DFT results

compound; symmetry; case; theory; remark; result
clean (0001) facet of Ru; -; "reaction HfCp(NMe2)3 → C11H22HfN3* + H* (by C-H scission; HfCp(NMe2)3 = (cyclopentadienyl)tris(dimethylamido)hafnium) at a full inhibitor layer of acetylacetone (enol) (bound by Hacac → C5H7O2* + ½ H2; 2.5 per nm²), less one molecule per cell,, surface cell area 1.57 nm²"; r2SCAN+rVV10; -; "net Bader charge of the reacting Ru atom at the TS 0.05 e; net Bader charge of the reacting C atom at the TS 0.35 e; net Bader charge of the reacting H atom at the TS -0.14 e"
a-Al2O3 with an OH site density of 7.2 sites/nm²; -; "tricarbonyl(trimethylenemethane)ruthenium adsorbed on a full inhibitor layer of ethanol (bound by EtOH + OH* → C2H5O* + H2O; 5.4 per nm²), surface cell area 1.11 nm²"; r2SCAN+rVV10; "not checked against measurements; one patch of a glass that a learned potential made; the slab has a lower form"; adsorption energy for molecular (undissociated) adsorption, negative if favorable -0.57 eV
C; Fd-3m; interstitial Zn, charge +2, no free-carrier scattering; HSE06 (partly with r2SCAN force constants) + T-matrix and Boltzmann transport; "the same calculation in r2SCAN missed its lab check on dopants that give free carriers; may not be converged in the phonon mesh; from a small supercell, whose images affect the defect strongly"; "300 K lattice thermal conductivity at a defect density of 1E17 cm-3 2570 W m⁻¹ K⁻¹; kL (300 K, defect conc. 1e18 cm⁻³) 2300 W m⁻¹ K⁻¹; κph (T = 300 K, n_def = 1 × 10¹⁹ cm⁻³) 1330 W m⁻¹ K⁻¹; phonon thermal conductivity at 300 K and a defect density of 1 × 10²⁰ cm⁻³ 366 W m⁻¹ K⁻¹"
an isolated pair of neutral He and Br atoms; -; lowest electronic state found, the interaction energy over the bare nuclei's repulsion; scalar-relativistic r2SCAN; not checked against measurements; "Coulomb screening function at an internuclear distance of 1.3 Å 0.00766; Coulomb screening function at an internuclear distance of 1.4 Å 0.00586; Coulomb screening function at an internuclear distance of 1.5 Å 0.00445; Coulomb screening function at an internuclear distance of 1.6 Å 0.00336; Coulomb screening function at an internuclear distance of 1.8 Å 0.00189; Coulomb screening function at an internuclear distance of 2 Å 0.00103"
reaction H2* + Br* → HBr* + H* on Si-terminated TiSi(210) (axes b < c < a); -; -; rev-vdW-DF2; this method missed its lab check; activation energy relative to the separately adsorbed reactants 1.53 eV
low-density a-InGaZnO4 model with ρ = 5.24 g·cm⁻³; -; "O atom (bonded to 1 In, 1 Ga and 2 Zn; 3.27 Å from the defect) at interstitial H (charge -1; as a hydroxyl; nearest metals Ga at 2.5 Å, In at 2.6 Å, In at 2.8 Å, In at 2.8 Å and In at 3.1 Å)"; DFT-r2SCAN; "not checked against measurements; a learned potential made the glass; metals trap two of the electrons, and in HSE06 such forms are almost never as stable as charge +1; without the cell's charged background, about 0.2 eV higher per unit of positive charge; with the core hole its sign may differ"; "initial-state O 1s binding energy relative to the average for oxygen in the defect-free film 0.18 eV; ΔEB(O 1s, initial state) with respect to the same site in the defect-free cell -0.19 eV"
amorphous Ga-Zn oxide (Ga:Zn = 1:5); -; "O vacancy (charge +1; the missing O was bonded to 4 Zn; nearest metals Zn at 1.8 Å, Zn at 2.0 Å, Zn at 2.2 Å, Zn at 2.7 Å and Zn at 3.6 Å)"; LAK on r2SCAN geometries; "not checked against measurements; a learned potential made the glass; this form is never the stable one in HSE06"; "standard deviation of the full EPR spectrum due to In, Ga and H hyperfine splittings 0.4 mT; residual In, Ga and H hyperfine-induced ESR width without the dominant nucleus (SD of the full spectrum about its centre) 0.2 mT; participation ratio P of the spin distribution (~150-atom cell, whole cell = 1) 0.079"
amorphous In-Ga-Zn-O (In:Ga:Zn = 3:1:1); -; "In atom (bonded to 6 O; 3.40 Å from the defect) at an O vacancy holding one H (charge +1; as H on metal; the missing O was bonded to 2 In, 1 Ga and 1 Zn; nearest metals Ga at 1.9 Å, In at 2.4 Å, In at 2.5 Å, Zn at 2.6 Å and In at 3.4 Å)"; LAK on r2SCAN geometries; "such values missed their lab check, which had only other elements; a learned potential made the glass"; ¹¹⁵In C_Q -248 MHz
SiH4 on the (110) surface of molybdenum precovered with 2.9 (CH3)3CN species per nm²; -; supercell area of 1.75 nm²; optB88-vdW//rev-vdW-DF2; "the same calculation in rev-vdW-DF2 missed its lab check on clean surfaces; it may split as it lands"; surface binding energy of the adsorbate, Eb (negative if bound) -2.10 eV
zinc-blende GeSi; F-43m; Ni-on-Si substitution (NiSi), modeled as ordered, uncharged defect; r2SCAN + T-matrix and Boltzmann transport; "this method missed its lab check; rough, as it's largely extrapolated to long waves; rough, as its electronic state depends on the k-points; the real, disordered material conducts heat much less well"; κph (T = 300 K, n_def = 1 × 10²¹ cm⁻³) 5.05 W m⁻¹ K⁻¹
face-centered cubic Ba; -; crystal structure from r2SCAN; r2SCAN + spin-orbit coupling + Boltzmann transport with a constant relaxation time; "the same calculation in r2SCAN missed its lab check on Hall coefficients for a constant mean free path; the lattice has imaginary phonons at 295 K in one or more functionals"; ordinary RH (295 K, B → 0) 42.9 ×10⁻¹⁰ m³/C
cobalt atom replacing platinum in a free-standing 1T-PtSe2 monolayer; -; -; r2SCAN+rVV10; such values missed their lab check; "acceptor ionization energy (-1/0) 0.66 eV; (-1/0) thermodynamic transition level below the conduction band edge 0.92 eV; ε(0/-1) − E_vac -5.29 eV"
amorphous SiO2 surface with 4.1 F atoms per nm²; -; (cyclopentadienyl)tris(dimethylamido)hafnium adsorbed, lateral cell area 1.45 nm², under 10 Pa of gas; transition-state theory on HSE06-D3(BJ)//r2SCAN+rVV10; "not checked against measurements; one patch of a glass that a learned potential made; the slab has a lower form"; log10 of the equilibrium site occupancy (fraction of sites) by the intact molecule at 250 °C, neglecting reactions -11.0
reaction Ti(C6H6)2(g) + 2/3 Si3H8(g) → TiSi2(s) + 2 C6H6(g) + 8/3 H2(g); -; -; ωB97M-V with measured sublimation enthalpies and rev-vdW-DF2's formation energy of the solid; this method missed its lab check; ΔH_rxn(298 K) -3.03 eV
reaction Rh(CH2CHCH2)3* + O* → Rh(CH2CHCH2)2* + CH2CHCH2O* on Rh(111) precovered with 5.7 CO per nm²; -; supercell area of 1.57 nm²; r2SCAN+rVV10//rev-vdW-DF2; "the same calculation in rev-vdW-DF2 missed its lab check on clean surfaces' barriers; the barrier may be too low, as DFT didn't follow the whole path; DFT didn't follow the whole path; the slab's lower magnetic state isn't used"; "activation energy relative to the separately adsorbed reactants 1.69 eV; reverse barrier referenced to the products adsorbed separately 3.33 eV"
conversion of an adsorbed C5 ring to adsorbed CCCCC on Ir(111); -; ring-C5: a ring of bare carbon atoms; r2SCAN+rVV10//rev-vdW-DF2; the same calculation in rev-vdW-DF2 missed its lab check; activation energy from the adsorbed reactant 0.19 eV